* β-zirconium monosilicide (space group Cmcm): r2SCAN ρ 5.62 g cm⁻³, E_hull (compound itself excluded from the hull) -103 meV per atom, atomization energy per atom 6.16 eV/atom, electronic DOS g(EF) 0.24 per eV per atom; vs measured: ZrSi (B27 orthorhombic, Pnma): density = 5.56 g/cm³
* 4H SiC(112̄0)/wurtzite-derived Zn₂PN₃(100) stack: r²SCAN+rVV10 work of separation W_sep 3.68 J m⁻², shortest interfacial contact distance 1.83 Å, interface dipole 1.99 eV
* F-43m BN(100) on I4mm BaSrTi2O6(110) [perovskite (100)]: r²SCAN+rVV10 with HSE06 band edges valence band lineup (film measured from the substrate) 1.38 eV, conduction band lineup (film measured from the substrate) 3.87 eV
* SrBeSi₂N₄ (space group P6̄2c): r2SCAN calculated band gap 3.4 eV
* radium actinium iron oxide RaAcFe₂O₅ (space group P4/mmm): r2SCAN shear modulus G 71 GPa, Young's modulus of elasticity 182 GPa
* indium gallium nitride In₄GaN₅ (space group P2₁), (101̄) surface: r2SCAN γ_surf 1.6 J m⁻²
* β-In₀.₅Ga₁.₅O₃–β-Ga₂O₃ heterointerface (substrate: β-In₀.₂₅Ga₁.₇₅O₃(010)): a dielectric-dependent hybrid with spin–orbit coupling conduction band lineup (second layer measured from the first layer) 0.398 eV, calculated band gap Eg of the first layer 4.45 eV, calculated band gap Eg of the second layer 4.86 eV
* tetragonal Ba₂SnO₄(001) covered by cubic CdTe(100): r²SCAN+rVV10 with HSE06 band edges valence band lineup (film measured from the substrate) 1.71 eV, conduction band lineup (film measured from the substrate) -1.43 eV
* F-43m GaAs(100) on Fd-3m ZnAl2O4(100), fit 2: r²SCAN+rVV10 shortest interfacial contact distance 1.91 Å
* marcasite-type NiSb₂(010) on β-TeO₃(011̄2), coincidence cell 2: r²SCAN+rVV10 with HSE06 band edges (remark: this method failed a lab check: a barrier's change between two metals on one substrate) electron barrier height 0.0126 eV, hole barrier height 3.13 eV
* cubic ZnS(110) covered by PuBr3-type DyCl₃(010): r²SCAN+rVV10 with HSE06 band edges (remark: 4f levels left out) valence band lineup (film measured from the substrate) -1.71 eV, conduction band lineup (film measured from the substrate) -0.330 eV
* hexagonal CaAgAs(101̄0) covered by trigonal MgO₂H₂(0001): r²SCAN+rVV10 with HSE06 band edges valence band lineup (film measured from the substrate) -5.12 eV
* (110) B2 MgPd surface: r2SCAN work function Φ 4.1 eV
* cubic SiC₂N₄(110) covered by rhombohedral CaCN₂(011̄2): r²SCAN+rVV10 with HSE06 band edges valence band lineup (film measured from the substrate) 0.990 eV, conduction band lineup (film measured from the substrate) 0.281 eV
* fluorite CaF₂(111)/CaFe2O4-type SrY₂O₄(100) stack, coincidence cell 2: r²SCAN+rVV10 work of separation W_sep 0.707 J m⁻², shortest interfacial contact distance 2.26 Å, interface dipole 0.226 eV
* monoclinic AlNbO₄(001) covered by rock-salt MgO(100): r²SCAN+rVV10 with HSE06 band edges valence band lineup (film measured from the substrate) 0.436 eV, conduction band lineup (film measured from the substrate) 2.01 eV
* rhombohedral NaBiO₃(0001)/rhombohedral Sb₂Te₃(0001) stack: r²SCAN+rVV10 work of separation W_sep 0.245 J m⁻², shortest interfacial contact distance 3.13 Å, interface dipole -0.437 eV
* Fm-3m LiCl(100) on P212121 BaSiO3(001): r²SCAN+rVV10 with HSE06 band edges valence band lineup (film measured from the substrate) -0.541 eV, conduction band lineup (film measured from the substrate) 0.893 eV
* In₀.₁₈₇₅Ga₀.₈₁₂₅As–In₀.₀₆₂₅Al₀.₉₃₇₅P heterointerface (substrate: GaAs(001)): HSE06 with spin–orbit coupling conduction band lineup (second layer measured from the first layer) -0.0594 eV, valence band lineup (first layer measured from the second layer) 0.944 eV, calculated band gap Eg of the first layer 1.03 eV, calculated band gap Eg of the second layer 1.92 eV
* β-SiB₃(110)/enargite-type Cu₃PSe₄(010) stack: r²SCAN+rVV10 work of separation W_sep 1.33 J m⁻², shortest interfacial contact distance 2.00 Å, interface dipole -0.489 eV
* cubic TaIr₃(110) on cubic BAs(110): r²SCAN+rVV10 with HSE06 band edges (remark: this method failed a lab check: a barrier's change between two metals on one substrate) electron barrier height 1.25 eV, hole barrier height 0.504 eV
* bcc W(100)/tetragonal Ni₃P(100) stack, coincidence cell 2: r²SCAN+rVV10 work of separation W_sep 5.50 J m⁻², shortest interfacial contact distance 2.39 Å, contact potential difference (CPD) -0.253 eV
* interface between Hf₃Si₂ and CdSe(0001): r2SCAN interface energy per unit area 0.356 J m⁻²
* cubic SrTe(100)/trigonal BaMg₂Bi₂(101̄1) stack: r²SCAN+rVV10 work of separation W_sep 0.657 J m⁻², shortest interfacial contact distance 2.89 Å, interface dipole -0.323 eV
* film of a-LaPO₄ on GaN: dielectric-dependent PBE0 (remark: a learned potential made the glass) calculated band gap of the dielectric 7.50 eV
* P-4m2 Si3Ge(112) [diamond structure (110)] on R3c BiAlO3(11-20): r²SCAN+rVV10 shortest interfacial contact distance 1.67 Å
* hexagonal PtSb(101̄1)/monoclinic Y₂SiO₅(101̄) stack: r²SCAN+rVV10 (remark: this method failed a lab check: work of separation) work of separation W_sep 0.748 J m⁻²
* Re(0001) on ZnO(10−10) (wurtzite structure): r²SCAN+rVV10 with HSE06 band edges electron barrier height -0.0396 eV
* interface between Na and InP(001): r²SCAN with HSE06 band edges (remark: this method failed a lab check: a barrier's change between two contacts on one III–V crystal; this method failed a lab check: a barrier's change between two nitrides or other such compounds on Si or Ge) electron barrier height 0.184 eV, hole barrier height 1.15 eV
* TlS (space group Fm-3m): r2SCAN net spin moment 0.0 μB per atom
* monoclinic Zn₃Mo₂O₉(001) covered by orthorhombic MoO₃(100): r²SCAN+rVV10 with HSE06 band edges valence band lineup (film measured from the substrate) -2.01 eV, conduction band lineup (film measured from the substrate) -3.21 eV
* TaOs₄Al₃ intermetallic (space group Pmma): r2SCAN average volume per atom 14 A^3/atom